Computed values

When the (100) surface of Ge2Si (space group C2/m) (11.9 Å film, hydrogen-capped) is calculated with LDA, the ionization potential is 4.36 eV. We ran vdW-DF-cx on a neutral native nickel interstitial in CoNiSi4 (space group R-3m) (cell size N_atoms = 24) and found that its density of states within about 0.4 eV of the Fermi level is 0.206 states/eV per atom. When the SnSeS (110) surface (space group Imma) (t_film = 5.4 Å) is calculated with r²SCAN, the ionization potential is 5.94 eV. When the ordered Ge0.25Si0.75 (001) surface (space group P2/m) (slab thickness 20.1 Å, H-passivated) is calculated with GGA-PBEsol, the ionization potential is 4.29 eV. We ran GGA-PBE on ordered Na0.5Li0.5NbBr6 (space group Pc) and found that its calculated band gap is 1.45 eV. We ran r²SCAN on the FeTaO4 (001) surface (space group P21/c) (t_film = 5.1 Å) (remark: not the ground state) and found that its ionization potential is 6.65 eV. When AlBN2 (space group P3m1) is calculated with HSE06@PBE, the calculated smallest direct gap is 6.547 eV. We ran HSE on the ordered SnS0.5Se0.5 (100) surface (space group Pmn21) (t_film = 4.1 Å) and found that its calculated band gap is 1.43 eV.